Calculated properties

Crystal, Symmetry, Method, Remark, "Energy of mixing ΔE_mix (reference states: NbN and TaN, both in space group Pm-3m) [meV per atom]"
Ta5NbN6, I4/mmm, PBEsol, doubtful: the cell and its end members may not have kept one structure, -2.109
tetragonal Nb2TaN3, No. 123, PET-OMAD-S (machine-learned potential), doubtful: the cell and its end members may not have kept one structure, -2.220